r²SCAN+D3(BJ) run on HfZrS2Se2 (space group C2/m), sheet, 3 layers finished: VBM depth below vacuum = 6.20 eV